First-principles data

When GePO3F (space group P21/c) is calculated with r²SCAN, the bandgap (r2SCAN, SOC not included) is 4.59 eV.
We ran r²SCAN on PbSnAt4 (space group P2/m) and found that its bandgap (r2SCAN, SOC not included) is 1.55 eV.